First-principles data

[r2SCAN meta-GGA] CuNiMgY in F-43m, cubic: mean Bader charge (Y) = 1.52 e, mean Bader charge (Mg) = 1.50 e, mean Bader charge (Ni) = -1.62 e, mean Bader charge (Cu) = -1.41 e